## the gas-phase dissociative electron attachment e⁻ + Co(MeCp) → Co⁻ + MeCp
B2GP-PLYP-D3(BJ)//ωB97X-D3(BJ) results
remark: not checked against measurements
thermochemical threshold energy at 0 K: 1.98 eV

## gas-phase dissociative electron attachment e⁻ + ZrF4(NCMe) → ZrF4⁻ + MeCN, NCMe: acetonitrile
r2SCAN-D4//ωB97X-D3(BJ) results
remark: not checked against measurements
thermochemical threshold energy at 0 K: 0.18 eV

## gas-phase ion-pair process e⁻ + AsH$_{2}$(CF$_{3}$) → AsH$_{2}$⁺ + CF$_{3}$⁻ + e⁻
CCSD(T)//ωB97X-D3(BJ) results
remark: not checked against measurements
thermochemical threshold energy at 0 K: 10.28 eV

## the gas-phase dissociative electron attachment e⁻ + CHClBrI → CClBrI + H⁻
ωB97M-V//ωB97X-D3(BJ) results
remark: not checked against measurements
thermochemical threshold energy at 0 K: 3.17 eV

## dissociative electron capture by gaseous ZrF$_{4}$(OH$_{2}$) to form the ZrF$_{4}$⁻ anion and neutral H$_{2}$O
B2GP-PLYP-D3(BJ)//ωB97X-D3(BJ) results
remark: not checked against measurements
thermochemical threshold energy at 0 K: 0.17 eV

## the gas-phase dissociative electron attachment e⁻ + SiOCl(OH) → SiO(OH)⁻ + Cl
ωB97M-V//ωB97X-D3(BJ) results
remark: not checked against measurements
thermochemical threshold energy at 0 K: 1.91 eV

## gas-phase negative ion formation via e⁻ + O$_{2}$CH → CO$_{2}$ + H⁻, parent molecule: the neutral radical of the formato ligand
ωB97M-V//ωB97X-D3(BJ) results
remark: not checked against measurements
thermochemical threshold energy at 0 K: -1.31 eV

## gas-phase dissociative ionization e⁻ + ZnMe2(NCMe) → ZnMe(NCMe) + CH3⁺ + 2 e⁻, NCMe: acetonitrile
B2GP-PLYP-D3(BJ)//ωB97X-D3(BJ) results
remark: not checked against measurements
thermochemical threshold energy at 0 K: 12.86 eV

## gas-phase dissociative ionization e⁻ + InMe3(C2H4) → InMe3 + C2H4⁺ + 2 e⁻
B2GP-PLYP-D3(BJ)//ωB97X-D3(BJ) results
remark: not checked against measurements
thermochemical threshold energy at 0 K: 10.56 eV

## dissociative electron capture by gaseous IrH(PF$_{3}$)$_{4}$ to form the IrH(PF$_{3}$)$_{3}$⁻ anion and neutral PF$_{3}$
B2GP-PLYP-D3(BJ)//ωB97X-D3(BJ) results
remark: not checked against measurements
thermochemical threshold energy at 0 K: -0.19 eV

## gas-phase dissociative electron attachment e⁻ + As(SiMe3)Cl2 → AsCl2 + SiMe3⁻
B2GP-PLYP-D3(BJ)//ωB97X-D3(BJ) results
remark: not checked against measurements
thermochemical threshold energy at 0 K: 2.00 eV

## the gas-phase dissociative ionization e⁻ + ZnMe(NHtBu) → Zn(NHtBu) + CH3⁺ + 2 e⁻
B2GP-PLYP-D3(BJ)//ωB97X-D3(BJ) results
remark: not checked against measurements
thermochemical threshold energy at 0 K: 12.95 eV